Simulation summary

Compound & Symmetry & Case & Theory & Remark & Result \\
\hline
orthorhombic NbRh & Pmma, #51 & r2SCAN-optimized geometry with lattice parameters b < c < a & DFT (PBEsol) & - & ballistic conductance per area (across the (111) plane) 1.04 ×10¹⁵ S/m² \\
CrB-type YSi & Cmcm & r2SCAN structure, axes c < a < b & r2SCAN + SOC & - & ballistic conductance per area (across the (001) plane) 0.692 ×10¹⁵ S/m²; ballistic conductance per area (across the (100) plane) 0.189 ×10¹⁵ S/m²; ballistic conductance per area (across the (010) plane) 0.282 ×10¹⁵ S/m²; ballistic conductance per area (across the (110) plane) 0.208 ×10¹⁵ S/m²; ballistic conductance per area (across the (101) plane) 0.533 ×10¹⁵ S/m²; ballistic conductance per area (across the (011) plane) 0.656 ×10¹⁵ S/m² \\
ZrRhGa & P-62m & r2SCAN structure & LAK & - & ballistic conductance per area (across the (0001) plane) 0.560 ×10¹⁵ S/m²; ballistic conductance per area (across the (10-10) plane) 0.305 ×10¹⁵ S/m²; ballistic conductance per area (across the (11-20) plane) 0.307 ×10¹⁵ S/m²; ballistic conductance per area (across the (10-11) plane) 0.525 ×10¹⁵ S/m² \\
alpha-platinum dibismuthide & - & r2SCAN-optimized geometry with lattice parameters a < b < c & DFT (PBEsol) & without dispersion, so weakly bound layers or chains may lie too far apart & ballistic conductance per area (across the (111) plane) 0.201 ×10¹⁵ S/m² \\
orthorhombic SrIr2B2 & Fddd, #70 & r2SCAN-optimized geometry with lattice parameters a < b < c & r2SCAN meta-GGA & - & ballistic conductance per area (across the (001) plane) 0.119 ×10¹⁵ S/m²; ballistic conductance per area (across the (100) plane) 0.168 ×10¹⁵ S/m²; ballistic conductance per area (across the (010) plane) 0.226 ×10¹⁵ S/m²; ballistic conductance per area (across the (110) plane) 0.188 ×10¹⁵ S/m²; ballistic conductance per area (across the (101) plane) 0.172 ×10¹⁵ S/m²; ballistic conductance per area (across the (011) plane) 0.196 ×10¹⁵ S/m² \\
CrB-type niobium monoboride & Cmcm, #63 & DFT-r2SCAN optimised structure, c0 < a0 < b0 & LAK & - & ballistic conductance per area (across the (001) plane) 0.569 ×10¹⁵ S/m²; ballistic conductance per area (across the (100) plane) 0.445 ×10¹⁵ S/m²; ballistic conductance per area (across the (010) plane) 0.554 ×10¹⁵ S/m²; ballistic conductance per area (across the (110) plane) 0.460 ×10¹⁵ S/m²; ballistic conductance per area (across the (101) plane) 0.497 ×10¹⁵ S/m²; ballistic conductance per area (across the (011) plane) 0.569 ×10¹⁵ S/m² \\
β′-NbRu & - & r2SCAN-relaxed structure & HSE06 hybrid DFT & the lattice has imaginary phonons at 295 K in one or more functionals & ballistic conductance per area (across the (001) plane) 1.42 ×10¹⁵ S/m²; ballistic conductance per area (across the (100) plane) 1.17 ×10¹⁵ S/m²; ballistic conductance per area (across the (110) plane) 1.18 ×10¹⁵ S/m²; ballistic conductance per area (across the (101) plane) 1.38 ×10¹⁵ S/m²; ballistic conductance per area (across the (111) plane) 1.35 ×10¹⁵ S/m² \\
V3GeN & Cmcm & r2SCAN structure, axes a < c < b & r2SCAN meta-GGA & a lower, magnetic state may exist & ballistic conductance per area (across the (001) plane) 0.637 ×10¹⁵ S/m²; ballistic conductance per area (across the (100) plane) 0.600 ×10¹⁵ S/m²; ballistic conductance per area (across the (010) plane) 0.547 ×10¹⁵ S/m²; ballistic conductance per area (across the (110) plane) 0.601 ×10¹⁵ S/m²; ballistic conductance per area (across the (101) plane) 0.641 ×10¹⁵ S/m²; ballistic conductance per area (across the (011) plane) 0.656 ×10¹⁵ S/m² \\
LaOs4As12 & Im-3 & r2SCAN structure & LAK & - & ballistic conductance per area (across the (001) plane) 0.221 ×10¹⁵ S/m²; ballistic conductance per area (across the (110) plane) 0.226 ×10¹⁵ S/m²; ballistic conductance per area (across the (111) plane) 0.236 ×10¹⁵ S/m² \\
orthorhombic HfCoAs & Pnma, #62 & r²SCAN meta-GGA geometry, axes labelled c, a, b from longest to shortest & DFT (PBEsol) & its Fermi surface is small, so slight doping could change this greatly & ballistic conductance per area (across the (111) plane) 0.0490 ×10¹⁵ S/m² \\
tetragonal Pd5GaAs & P4/mmm, #123 & r2SCAN-relaxed structure & LAK & - & ballistic conductance per area (across the (001) plane) 0.244 ×10¹⁵ S/m²; ballistic conductance per area (across the (100) plane) 0.206 ×10¹⁵ S/m²; ballistic conductance per area (across the (110) plane) 0.214 ×10¹⁵ S/m²; ballistic conductance per area (across the (101) plane) 0.215 ×10¹⁵ S/m²; ballistic conductance per area (across the (111) plane) 0.213 ×10¹⁵ S/m² \\
Chevrel-phase Mo3S4 & - & r2SCAN-relaxed structure & HSE06 hybrid DFT & - & ballistic conductance per area (across the (0001) plane) 0.160 ×10¹⁵ S/m²; ballistic conductance per area (across the (10-10) plane) 0.150 ×10¹⁵ S/m²; ballistic conductance per area (across the (11-20) plane) 0.151 ×10¹⁵ S/m²; ballistic conductance per area (across the (10-11) plane) 0.155 ×10¹⁵ S/m² \\
orthorhombic LiSr2Ge3 & Fddd, #70 & r2SCAN-optimized geometry with lattice parameters a < b < c & HSE06 hybrid DFT & its Fermi surface is small, so slight doping could change this greatly & ballistic conductance per area (across the (111) plane) 0.0456 ×10¹⁵ S/m² \\
orthorhombic NbNiGe & Pnma, #62 & r²SCAN meta-GGA geometry, axes labelled c, a, b from longest to shortest & r2SCAN + SOC & - & ballistic conductance per area (across the (001) plane) 0.351 ×10¹⁵ S/m²; ballistic conductance per area (across the (100) plane) 0.484 ×10¹⁵ S/m²; ballistic conductance per area (across the (010) plane) 0.293 ×10¹⁵ S/m²; ballistic conductance per area (across the (110) plane) 0.340 ×10¹⁵ S/m²; ballistic conductance per area (across the (101) plane) 0.440 ×10¹⁵ S/m²; ballistic conductance per area (across the (011) plane) 0.324 ×10¹⁵ S/m² \\
orthorhombic V2B3 & Cmcm, #63 & - & TASK & not checked against measurements & ballistic conductance per area (across the (001) plane) 0.853 ×10¹⁵ S/m²; ballistic conductance per area (across the (100) plane) 0.752 ×10¹⁵ S/m²; ballistic conductance per area (across the (010) plane) 0.612 ×10¹⁵ S/m²; ballistic conductance per area (across the (110) plane) 0.748 ×10¹⁵ S/m²; ballistic conductance per area (across the (101) plane) 0.765 ×10¹⁵ S/m²; ballistic conductance per area (across the (011) plane) 0.849 ×10¹⁵ S/m² \\
BaSn3 & P63/mmc & r2SCAN structure & HSE06 hybrid DFT & - & ballistic conductance per area (across the (0001) plane) 0.646 ×10¹⁵ S/m²; ballistic conductance per area (across the (10-10) plane) 0.188 ×10¹⁵ S/m²; ballistic conductance per area (across the (11-20) plane) 0.191 ×10¹⁵ S/m²; ballistic conductance per area (across the (10-11) plane) 0.512 ×10¹⁵ S/m² \\